First-principles data

| Formula | Symmetry | Case | Theory | Result |
|---|---|---|---|---|
| Sn2Si3 | C2/m | +1.2% shear strain between [001] and [010] | r²SCAN | energy relative to the unstrained structure 0.623 meV atom⁻¹; shearing stress 0.657 GPa |
| Sn5S3Se7 | Cm | +1.6% biaxial strain in the (010) plane | PBE+D3(BJ) | energy relative to the unstrained structure 2.794 meV atom⁻¹; average in-plane stress (tensile positive) 1.133 GPa |
| SnNi2Sc2 | P4/mbm, No. 127 | +1.5% uniaxial strain along [001] | PET-OMAD-S (machine-learned potential) | energy relative to the unstrained structure 0.828 meV atom⁻¹; stress along the uniaxial loading direction (positive for tension) 1.064 GPa |
| fluorite MgF2 | Fm-3m | -1% uniaxial strain along [110] | PBE | energy relative to the unstrained structure 0.145 meV atom⁻¹; stress along the uniaxial loading direction (positive for tension) -0.322 GPa |
| B2 MgAg | Pm-3m | +3% uniaxial strain along [110], other dimensions held | EAM (force field) | energy relative to the unstrained structure 6.393 meV atom⁻¹; stress along the uniaxial loading direction (positive for tension) 3.321 GPa |
| cubic ZnTe | - | +1.5% uniaxial strain along [110] | PBE+D3(BJ) | energy relative to the unstrained structure 0.966 meV atom⁻¹; stress along the uniaxial loading direction (positive for tension) 0.905 GPa |
| Hf2ZrNbO8 | Pmm2 | +2.4% uniaxial strain along [001], other dimensions held | PBEsol | energy relative to the unstrained structure 5.265 meV atom⁻¹; stress along the uniaxial loading direction (positive for tension) 6.771 GPa |
| ZrTiSe4 | P2/m | +3% biaxial strain in the (100) plane, other dimensions held | LDA | energy relative to the unstrained structure 17.17 meV atom⁻¹; average in-plane stress (tensile positive) 3.968 GPa |
| Li2TaNbO6 | I4mm | +1.5% biaxial strain in the (001) plane | MS2 | energy relative to the unstrained structure 4.848 meV atom⁻¹; average in-plane stress (tensile positive) 4.367 GPa |
| ordered Mo5Ge1.5Si1.5 | Fmm2, No. 42 | -2.4% uniaxial strain along [100] | MACE-MPA-0 (machine-learned potential) | energy relative to the unstrained structure 7.396 meV atom⁻¹; stress along the uniaxial loading direction (positive for tension) -6.918 GPa |
| Nb2CN | R-3m, No. 166 | -0.8% uniaxial strain along [0001] | PET-MAD-S 1.6 (machine-learned potential) | energy relative to the unstrained structure 0.536 meV atom⁻¹; stress along the uniaxial loading direction (positive for tension) -1.987 GPa |
| ordered Mg0.2Zn0.8O | Cm, No. 8 | +2% biaxial strain in the (100) plane | rigid-ion Morse (force field) | energy relative to the unstrained structure 4.983 meV atom⁻¹; average in-plane stress (tensile positive) 3.414 GPa |